Computed values

DFT-LDA run on RbK2H3 (rubidium potassium hydride) (Immm) finished: calculated E_g = 2.35 eV
HISS run on Heusler TiRu2Ga (Fm-3m) finished: calculated E_g = 0.00 eV